Simulation summary

PtRh4Co [P4/mmm] by r²SCAN => R(450 nm) 73 %, R(550 nm) 78 %, R(633 nm) 78 %, R(650 nm) 78 %
Zn4CuCa2Si3 [P-4m2] by r²SCAN => R(450 nm) 50 %, R(550 nm) 48 %, R(633 nm) 41 %, R(650 nm) 40 %
LaScNi2 [Amm2] by r²SCAN => R(450 nm) 54 %, R(550 nm) 54 %, R(633 nm) 53 %, R(650 nm) 53 %
TaPdAl [I4mm] by r²SCAN => R(450 nm) 50 %, R(550 nm) 54 %, R(633 nm) 52 %, R(650 nm) 53 %
FeMnTi2 [Fm-3m] by r²SCAN => R(450 nm) 43 %, R(550 nm) 47 %, R(633 nm) 48 %, R(650 nm) 48 %
AgCuCaSi2 [I-4m2] by r²SCAN => R(450 nm) 40 %, R(550 nm) 35 %, R(633 nm) 36 %, R(650 nm) 37 %
Ga3InAg4 [Imm2] by r²SCAN => R(450 nm) 77 %, R(550 nm) 79 %, R(633 nm) 77 %, R(650 nm) 77 %
Al2MnTa [P4mm] by r²SCAN => R(450 nm) 56 %, R(550 nm) 53 %, R(633 nm) 52 %, R(650 nm) 52 %
Ni2YSrP2 [P-3m1] by r²SCAN => R(450 nm) 30 %, R(550 nm) 48 %, R(633 nm) 48 %, R(650 nm) 46 %
Bi2Sc [I4/mmm] by r2SCAN+rVV10 => R(450 nm) 56 %, R(550 nm) 56 %, R(633 nm) 59 %, R(650 nm) 60 %
RhAu4Zn5 [P4/mmm] by r²SCAN => R(450 nm) 64 %, R(550 nm) 67 %, R(633 nm) 77 %, R(650 nm) 79 %
HgCu2GeTe2Se2 [Fmm2] by r2SCAN+rVV10 => R(450 nm) 32 %, R(550 nm) 32 %, R(633 nm) 32 %, R(650 nm) 32 %
SnMnAu2 [P4/mmm] by r²SCAN => R(450 nm) 64 %, R(550 nm) 67 %, R(633 nm) 71 %, R(650 nm) 71 %
Zn2CaGe2 [I4/mmm] by r²SCAN => R(450 nm) 58 %, R(550 nm) 52 %, R(633 nm) 52 %, R(650 nm) 52 %
Zn3Au2IrY3 [P-62m] by r²SCAN => R(450 nm) 48 %, R(550 nm) 52 %, R(633 nm) 59 %, R(650 nm) 60 %
Y3La4CaSe8 [R-3m] by r2SCAN+rVV10 => R(450 nm) 10 %, R(550 nm) 30 %, R(633 nm) 39 %, R(650 nm) 44 %
SnZr5 [P-62m] by r²SCAN => R(450 nm) 56 %, R(550 nm) 57 %, R(633 nm) 62 %, R(650 nm) 62 %
In3PtMg3Ge2 [P-62m] by r²SCAN => R(450 nm) 62 %, R(550 nm) 59 %, R(633 nm) 65 %, R(650 nm) 65 %
SnInPt2 [P-6m2] by r²SCAN => R(450 nm) 48 %, R(550 nm) 57 %, R(633 nm) 63 %, R(650 nm) 62 %
Rh6ScSiP3 [P-6] by r²SCAN => R(450 nm) 47 %, R(550 nm) 52 %, R(633 nm) 49 %, R(650 nm) 50 %
RhMg3Ca2 [R-3m] by r²SCAN => R(450 nm) 63 %, R(550 nm) 61 %, R(633 nm) 57 %, R(650 nm) 58 %
Ga3Ru4Ge [Pmmm] by r²SCAN => R(450 nm) 48 %, R(550 nm) 38 %, R(633 nm) 28 %, R(650 nm) 26 %
Pt5Mg2Sb [Pbam] by r²SCAN => R(450 nm) 59 %, R(550 nm) 67 %, R(633 nm) 68 %, R(650 nm) 68 %
Al2La3Ge4 [C2/m] by r²SCAN => R(450 nm) 49 %, R(550 nm) 51 %, R(633 nm) 54 %, R(650 nm) 54 %
Ag6HfY [Pmm2] by r²SCAN => R(450 nm) 45 %, R(550 nm) 54 %, R(633 nm) 56 %, R(650 nm) 56 %
PdCaAs2 [Cmcm] by r²SCAN => R(450 nm) 47 %, R(550 nm) 42 %, R(633 nm) 40 %, R(650 nm) 39 %
Sn2Ga3Ni5 [Cmcm] by r²SCAN => R(450 nm) 43 %, R(550 nm) 45 %, R(633 nm) 47 %, R(650 nm) 48 %
CuPtIrZr [Pmmm] by r²SCAN => R(450 nm) 62 %, R(550 nm) 61 %, R(633 nm) 60 %, R(650 nm) 60 %
Sn2In5 [C2/m] by r²SCAN => R(450 nm) 86 %, R(550 nm) 85 %, R(633 nm) 83 %, R(650 nm) 83 %
VRu3 [Pmm2] by r²SCAN => R(450 nm) 71 %, R(550 nm) 69 %, R(633 nm) 67 %, R(650 nm) 67 %
CuYGe3 [P2/m] by r²SCAN => R(450 nm) 57 %, R(550 nm) 57 %, R(633 nm) 60 %, R(650 nm) 60 %
InFe2Hf3 [P4/mmm] by r²SCAN => R(450 nm) 52 %, R(550 nm) 50 %, R(633 nm) 50 %, R(650 nm) 50 %